Formula & Symmetry & Case & Theory & Remark & Result \\
\hline
SrEr2S4 & Pnma & (100) surface, ending in Sr over S & DFT (r2SCAN) & - & outward relaxation of surface Sr atoms relative to the slab center -0.45 Å \\
Sr9Cu2Zn4O14 & C2/m, #12 & nitrogen atom occupying an oxygen lattice site, 4i position, fractional coordinates 0.08, 0, 0.59 & r2SCAN with HSE06 band edges & - & ZPL position for hole capture by a center of charge -1 2.06 eV; dFC (hole capture, initial charge state -1) 0.72 eV; mean energy of the phonons coupled to hole capture by a centre of charge -1 45 meV; S (Huang–Rhys, lower bound) for h⁺ capture at q = -1 16.0; classical hole capture barrier (q = -1) 0.62 eV; photoluminescence peak energy for radiative recombination of a valence-band hole with the defect in charge state -1 1.34 eV \\
CuGaSeS & Cc, #9 & (11-1) slab, terminated by Cu over S and Cu, from the bulk band edges & DFT (r2SCAN) & - & VBM depth below vacuum 5.07 eV \\
Rh3Se8 & R-3, #148 & (10-11) slab, terminated by 2 Se over Rh & DFT (r2SCAN) & - & work function φ 5.44 eV \\
Na2Li(NH2)3 & P42/m, #84 & sodium self-interstitial & hybrid DFT (HSE06) & - & transition level ε(+/0) measured from the VBM 3.96 eV; transition level ε(+/0) measured down from the CBM 0.03 eV \\
ordered GaSb0.125As0.875 & F-43m, #216 & silicon atom occupying a gallium lattice site, Wyckoff position 16e (0.13, 0.13, 0.13), at the chemical potential limit most favorable to the defect & r2SCAN with HSE06 band edges & - & formation energy with the Fermi level at midgap 0.36 eV \\
BaSr2O3 & Immm, #71 & lithium atom occupying a strontium lattice site & r2SCAN with HSE06 band edges & further charges may be stable & PL FWHM (300 K, electron capture, initial charge 0) 0.52 eV \\
TlCuSe & P4/nmm, #129 & (100) slab, terminated by TlCuSe over TlCuSe & r2SCAN+rVV10 & - & γ_surf 0.34 J/m2 \\
beta-gallium(III) oxide & C2/m, #12 & missing gallium atom & hybrid DFT (HSE06) & the host may rearrange around v_Ga(-2); v_Ga can rearrange into a lower defect & transition level ε(−/2−) measured from the VBM 2.06 eV; transition level ε(−/2−) measured down from the CBM 2.12 eV; transition level ε(2−/3−) measured from the VBM 2.13 eV; transition level ε(2−/3−) measured down from the CBM 2.05 eV \\
bixbyite indium(III) oxide & - & platinum hopping between interstitial positions, doubly positive & RPA+ on HSE06's orbitals & r2SCAN's barrier changed by +0.32 eV from the smaller supercell to the larger, so it may not be converged in the cell's size; r2SCAN's value in the smaller cell, where this and the later corrections are taken, differs from the larger cell's by 0.32 eV; In earlier runs, with structures that HSE06 relaxed itself, its barrier was 1.31 eV, so r2SCAN's may not suit this or the later methods; this method missed its lab check & E_mig for diffusion in three dimensions 1.33 eV \\
Hg2GeSiP4 & I-4, #82 & neutral missing silicon atom, μ_Si at the Si-rich limit & DFT (r2SCAN) & ends as P on Si's site beside a vacancy of P & formation enthalpy 1.84 eV \\
YSc2 & C2/m, #12 & (20-1) slab, terminated by 2 Sc over Y & DFT (r2SCAN) & - & work function φ 3.70 eV \\